Computed values

When an unsupported nanowire of diameter 1 nm with its axis along [100], made of CuAl$_{2}$ [I4/mcm] (33 atoms per repeat, as Al22Cu11) is calculated with DFT (r2SCAN) (remark: partly reconstructed from the ideal cut), the g(E$_{F}$), electronic density of states per atom at the Fermi level is 0.275 states/(eV atom).

When the reaction Si-C + HF → Si-F + H-C of one molecule with one Si-C bond in OSG network (SiCOH) of composition Si$_{32}$C$_{16}$O$_{48}$H$_{32}$ whose bridging units are 25% CH$_{2}$ (at one 1.86 Å bond picked as typical, with the attacked Si bonded to 2 O and 2 C, and the leaving C to 2 H and 2 Si at angles of 108°, 110° and 118° to the bond) is calculated with r²SCAN+rVV10 (remark: the glass is a bond-switching model), the ZPE correction to the energy of the reactant complex (relative to the isolated molecule and pristine glass) is 0.07 eV, the transition-state ΔZPE with respect to the free molecule and the bare glass is -0.03 eV and the ZPE correction to the reaction energy (from the gas-phase molecule and pristine glass) is 0.12 eV.

When substitutional B on the Si site paired with an interstitial H atom (B$_\text{Si}$–H$_\text{i}$) in Si$_{2}$N$_{2}$O [Cmc2$_{1}$] (charge 0, C1 symmetry, local vibrational mode: the highest of 2, mainly a stretch of O-H) is calculated with DFT (r2SCAN), the fractional contribution of the defect's hydrogen atom to the kinetic energy of the mode is 0.94 and the squared amplitude of the normalised mass-weighted eigenvector on one O atom at a distance of 0.96 Å from the defect H is 0.06.

We ran transition-state theory on rev-vdW-DF2//r²SCAN+rVV10 on RuO4 adsorbed on a full inhibitor layer of bis(dimethylamino)dimethylsilane (bound by SiMe2(NMe2)2 → SiC6H17N2* + ½ H2; 1.9 per nm²) on clean Ru(0001) (1.57 nm² cell) (remark: not checked against measurements; the adsorbed precursor is ionized, so this holds only at about one per cell; with estimated vibrations) and found that its activation energy for molecular desorption from the Arrhenius equation at 250 °C is 1.19 eV, its log10(k$_{des}$/s⁻¹) for molecular desorption at 150 °C is 1.2, its log10(k$_{des}$/s⁻¹) for molecular desorption at 250 °C is 4.0 and its log10(k$_{des}$/s⁻¹) for molecular desorption at 350 °C is 5.8.

We ran harmonic transition-state theory on rev-vdW-DF2 on I loss from MoOI$_{4}$* to give MoOI$_{3}$* and I* on the Si-terminated (10$\bar{1}$1) facet of hexagonal-phase MoSi$_{2}$ (remark: this method missed its lab check on barriers; the surface itself rearranges; the saddle has no imaginary mode on a rigid slab; the saddle is mainly another motion than the bond's breaking; further bonds break past the saddle) and found that its log10 of the reverse rate coefficient in s⁻¹ per surface site at 300 °C, for unit coverages of the reacting species is 1.5.

We ran ωB97M(2)//PBE0-D3(BJ) on the gas-phase reaction Zn(iPr-amd)2 → Zn(iPr-amd) + iPr-amd (iPr-amd: N,N'-diisopropylacetamidinato) (remark: not checked against measurements) and found that its bond-breaking enthalpy at 298 K is 384.4 kJ mol⁻¹.

We ran LAK on r²SCAN geometries on an O atom (neighbours Ga at 1.88 Å (which has 4 O), Ga at 1.88 Å (3 O), In at 2.13 Å (6 O); 2.85 Å from the defect) at an O vacancy (charge +1; the missing O was bonded to 2 In and 1 Ga; nearest metals Ga at 1.8 Å, In at 2.1 Å, In at 2.7 Å, In at 2.9 Å and In at 3.7 Å) in amorphous In-Ga-O with In:Ga = 3:1 (remark: a learned potential made the glass; this form is never the stable one in HSE06) and found that its atomic s spin population ρ$_{s}$ in the PAW sphere is 0.007 electrons and its p contribution to the atom's net spin in its projector augmented-wave (PAW) sphere is 0.066 electrons.

We ran PBEsol + non-self-consistent spin-orbit coupling on rescaled r²SCAN geometries on a freestanding 0.62-nm-thick (100)-oriented thin film of Ag [Fm$\bar{3}$m] (3 atomic layers) and found that its g(E$_{F}$), electronic density of states per atom at the Fermi level is 0.312 states/(eV atom).